Simulation summary

| Crystal | System | Method | Remark | Result |
|---|---|---|---|---|
| amorphous oxide with a metal composition of In:Ga:Zn = 1:3:2 | O atom (bonded to 1 In, 2 Ga and 1 Zn at 1.94 to 2.28 Å), non-defective cell, melt-quench realization 4 | r2SCAN | such values missed their lab check; a learned potential made the glass | quadrupole coupling C_Q of ¹⁷O -2.24 MHz; field-gradient asymmetry η 0.80 |
| a-InGaZnO₄ at a low density of 5.24 g/cm³ | O atom (bonded to 2 In, 1 Ga and 1 Zn at 1.93 to 2.22 Å), non-defective cell, melt-quench realization 5 | HSE06 on r²SCAN geometries | such values missed their lab check; a learned potential made the glass | quadrupole coupling C_Q of ¹⁷O 3.07 MHz |
| amorphous Ga₂O₃ | O atom (bonded to 3 Ga; 2.65 Å from the defect) at an O vacancy holding two H (charge +2; as one H on metal and a hydroxyl; the missing O was bonded to 3 Ga; nearest metals Ga at 1.8 Å, Ga at 1.8 Å, Ga at 2.6 Å, Ga at 3.1 Å and Ga at 3.5 Å) | LAK on r²SCAN geometries | such values missed their lab check; a learned potential made the glass | quadrupole coupling C_Q of ¹⁷O 5.39 MHz |
| amorphous oxide with a metal composition of In:Ga:Zn = 2:1:3 | O atom (bonded to 2 In and 1 Zn; to 2 In and 2 Zn without the defect; 2.73 Å from the defect) at an O vacancy holding two H (charge 0; as two H on metals; the missing O was bonded to 1 In, 1 Ga and 2 Zn; nearest metals Ga at 1.9 Å, Zn at 2.1 Å, Zn at 2.1 Å, In at 2.4 Å and Zn at 3.3 Å) | LAK on r²SCAN geometries | such values missed their lab check; a learned potential made the glass | quadrupole coupling C_Q of ¹⁷O 4.59 MHz |